formula & symmetry & system & method & remark & result \\
\hline
diamond cubic silicon & - & aluminum on a lattice site paired with sulfur on a lattice site, charge +1, atom: S with 3 Si at 2.39 Å and 1 Al at 2.49 Å, part of the defect & HSE06 ΔSCF on r²SCAN geometries & such values missed their lab check, which had only other elements; one k-point can split like atoms by about 0.3 eV; less sure, as charge may have moved towards the hole & S 2p XPS chemical shift vs. S on the Si site (q = 0) 1.06 eV \\
2H-tungsten disulfide & - & sulfur divacancy, 2H polytype, at the measured lattice, charge 0, atom: S with 3 W at 2.39 to 2.44 Å, 3.0 Å from the defect & HSE06 ΔSCF on r²SCAN geometries & such values missed their lab check, which had only other elements & ΔBE(S 2p) vs. defect-free bulk 0.08 eV \\
molybdenite (molybdenum disulfide) & P63/mmc & nitrogen-on-sulfur substitution paired with a sulfur vacancy defect, 2H polytype, at the measured lattice, charge +1, atom: S with 3 Mo at 2.37 to 2.42 Å, 3.3 Å from the defect & PBEsol ΔSCF on r²SCAN geometries & such values missed their lab check, which had only other elements; less sure, as charge may have moved towards the hole & ΔBE(S 2p) vs. defect-free bulk 0.44 eV \\